{"compound": "famatinite (Cu₃SbS₄)", "system": "Ta_Sb defect, site fraction 1/4", "method": "r²SCAN", "a-axis lattice constant [Å]": 5.362, "lattice constant c [Å]": 10.68, "mean dopant-site bond length (CN = 4) [Å]": 2.311, "lattice volume change on a per-atom basis [%]": -0.930}
{"compound": "AuPt₂Ru", "space_group": "#166", "method": "r²SCAN", "a-axis lattice constant [Å]": 2.782, "lattice constant c [Å]": 27.59, "calculated density [g/cc]": 18.53, "average nearest-neighbor distance ⟨dNN⟩ [Å]": 2.715, "closest atom–atom distance [Å]": 2.692}
{"compound": "Ga₄P₃As", "space_group": "#160", "method": "r²SCAN", "a-axis lattice constant [Å]": 3.892, "lattice constant c [Å]": 76.30}
{"compound": "In₂ZnSSe₃", "space_group": "#1", "system": "Sb_Se defect (site 2 of 3), site fraction 1/15", "method": "r²SCAN", "a-axis lattice constant [Å]": 5.722, "b-axis lattice constant [Å]": 5.709, "lattice constant c [Å]": 6.955, "mean dopant-site bond length (CN = 3) [Å]": 2.735, "lattice volume change on a per-atom basis [%]": 1.197}
{"compound": "Heusler Co2MnGa", "space_group": "Fm-3m", "system": "Rh substituting for Co, 1 in 16", "method": "GGA-PBEsol", "a-axis lattice constant [Å]": 5.658, "mean dopant-site bond length (CN = 8) [Å]": 2.505, "lattice volume change on a per-atom basis [%]": 1.319}
{"compound": "AlScN₂", "space_group": "#25", "method": "r²SCAN", "a-axis lattice constant [Å]": 3.013, "b-axis lattice constant [Å]": 4.374, "lattice constant c [Å]": 9.057}
{"compound": "Ba₂In₂O₅ (barium indium oxide)", "space_group": "#12", "method": "HSE", "a-axis lattice constant [Å]": 11.87, "b-axis lattice constant [Å]": 4.312, "lattice constant c [Å]": 6.372}
{"compound": "SnSiGe₂", "space_group": "#115", "system": "Ga_Si defect (site 2 of 2), site fraction 1/6", "method": "r²SCAN", "a-axis lattice constant [Å]": 4.114, "lattice constant c [Å]": 17.69, "mean dopant-site bond length (CN = 4) [Å]": 2.469, "lattice volume change on a per-atom basis [%]": 0.551}
{"compound": "Ga₂Ag₂S₃Te", "space_group": "#5", "method": "r²SCAN", "a-axis lattice constant [Å]": 12.12, "b-axis lattice constant [Å]": 5.799, "lattice constant c [Å]": 6.047}
{"compound": "CuPdPtFe", "space_group": "#119", "system": "Au_Pt defect, site fraction 1/8", "method": "r²SCAN", "a-axis lattice constant [Å]": 3.946, "lattice constant c [Å]": 7.010, "mean dopant-site bond length (CN = 12) [Å]": 2.711, "lattice volume change on a per-atom basis [%]": 0.470}
{"compound": "In6P5As", "space_group": "P-4m2", "system": "S substituting for P (site 2 of 3), 1 in 10", "method": "r²SCAN", "a-axis lattice constant [Å]": 4.222, "lattice constant c [Å]": 17.87, "mean dopant-site bond length (CN = 4) [Å]": 2.640, "lattice volume change on a per-atom basis [%]": 1.324}
{"compound": "RuWTa₂", "space_group": "#225", "method": "r²SCAN", "a-axis lattice constant [Å]": 6.379}
{"compound": "KAsF₆ (potassium hexafluoroarsenate(V))", "space_group": "#12", "method": "HSE", "a-axis lattice constant [Å]": 7.948, "b-axis lattice constant [Å]": 7.786, "lattice constant c [Å]": 5.230, "calculated density [g/cc]": 2.910, "average nearest-neighbor distance ⟨dNN⟩ [Å]": 1.869, "conventional unit cell angle β [degrees]": 126.5}
{"compound": "TiZrHf₃Se₉Cl", "system": "atomically thin sheet, well-separated dopants", "method": "GGA-PBEsol", "a-axis lattice constant [Å]": 7.300, "b-axis lattice constant [Å]": 15.92, "vertical distance between the top and bottom atoms [Å]": 3.400, "shortest Cl···Cl pair distance d_min [Å]": 6.155}
{"compound": "RaCd2P2", "space_group": "I4/mmm", "method": "r²SCAN", "a-axis lattice constant [Å]": 4.306, "lattice constant c [Å]": 13.94}
{"compound": "Al₈P₂As₃Sb₃", "space_group": "#8", "system": "Te_Sb defect (site 1 of 3), site fraction 1/12", "method": "r²SCAN", "a-axis lattice constant [Å]": 26.86, "b-axis lattice constant [Å]": 4.114, "lattice constant c [Å]": 7.116, "mean dopant-site bond length (CN = 4) [Å]": 2.704, "lattice volume change on a per-atom basis [%]": -0.181}